DFT results

With r2SCAN, we obtain for YPdGe2 [Cmcm, No. 63] a nearest neighbours (Pd–Ge) of 2.41 Å and a nearest neighbours (Y–Ge) of 3.15 Å.
With r²SCAN+rVV10, we obtain for CaZrBi [P4/nmm] a states at the Fermi level of 0.27 per eV per atom.
Calculations on Ba2Mg6AgAl [R-3m, No. 166] with r2SCAN yield a volume of 30 Å³/atom.
Calculations on ScPd2In3 [Pmc2_1, No. 26] with r2SCAN yield a resistivity times mean free path along worst axis of 51.7 ×10⁻¹⁶ Ω m².
With r²SCAN+rVV10, we obtain for MoSbOF9 [P21/c] a mean Bader charge (Mo) of 3.02 e, a mean Bader charge (Sb) of 3.40 e, a mean Bader charge (O) of -0.62 e and a mean Bader charge (F) of -0.64 e.
With r2SCAN, we obtain for WNiPt2 [I4/mmm, No. 139] a bulk modulus of 301 GPa.
Calculations on Ti4FeRu5 [P4/mmm, No. 123] with r2SCAN yield a volume of 14 Å³/atom.
Calculations on La2LuRhO6 [P2_1/c, No. 14] with r2SCAN yield an electrons per atom (filled shells, La 5d) of 1.1, a band centre from the valence band top (filled shells, La 5d) of -3.87 eV, an electrons per atom (filled shells, La 4f) of 0.2, a band centre from the valence band top (filled shells, La 4f) of -2.82 eV, an electrons per atom (filled shells, Lu 5d) of 1.2 and a band centre from the valence band top (filled shells, Lu 5d) of -3.96 eV.